compound & symmetry & method & density of states within about 0.2 eV of the Fermi level [states/eV per atom] \\
\hline
monoclinic CrRu2 & C2/m, No. 12 & HSE03 & 0.774 \\